fluorinated monoclinic HfO2(-111) surface with 18.3 F atoms per nm², one impact of a neutral 25 eV Cl atom, normal incidence, impact parameters 1.14 Å to F (1.0 Å above the surface) and 1.30 Å to Hf (0.5 Å below), slab at 0 K, depth measured from the topmost host atom, positive inward
functional: r²SCAN molecular dynamics
remark: one trajectory, not a mean
ΔE_pot at 252.4 fs: 10.74 eV
ΔE_pot at 378.1 fs: 7.82 eV

initially bare TiN(100), then modified (N replaced by 3 F: 1.4 per nm²), recoil ejection of TiF from the surface, kick along the outward normal to the group TiF as a whole, which has 4 Ti-N and 1 Ti-F bonds to the surface and whose Ti lies 1.79 Å below the highest atom, 0.71 nm² cell at 0 K, one trajectory after a recoil of 8.397 eV
functional: r²SCAN molecular dynamics
ΔE_pot at 120.68 fs: 6.57 eV
ΔE_pot at 151.56 fs: 6.81 eV